## cubic MgPtAs [F-43m]
DFT-r2SCAN results
crystallographic density D_x: 8.78 g/cc
atomisation energy per atom: 4.09 eV per atom
D(E_F): 0.42 per eV per atom

## Ba2TiO4 [I4/mmm]
DFT-r2SCAN results
crystallographic density D_x: 5.99 g/cc
energy relative to competing phases: 17 meV per atom
experimental value: Ba2TiO4 (P21/c): density 5.3 g/cm³ (pycnometric)

## monoclinic Ba5Bi2O6I4 [C2/m]
DFT-HSE06 results
calculated direct band gap: 3.86 eV

## Na4Mn4P3N [P4mm]
DFT-r2SCAN results
maximum atomic magnetic moment μ_max: 3.41 μB
μ_0M: 0.00 T
FM stabilisation energy against the most favourable competing order: -588 meV per magnetic atom

## rhombohedral LaAu2Sn [R-3m]
DFT-r2SCAN results
volume: 24.1 Å3/atom

## Mn3NiN antiperovskite
DFT-HSE06 results
calculated E_gap: 0.00 eV

## tetragonal Li3FeN2 [I-42d]
r²SCAN+rVV10 results
formation enthalpy: -0.56 eV per atom

## ZrFe2Ir5 [I4/mmm]
DFT-r2SCAN results
crystallographic density D_x: 16.78 g/cc
energy relative to competing phases: 50 meV per atom
atomisation energy per atom: 6.78 eV per atom
D(E_F): 0.39 per eV per atom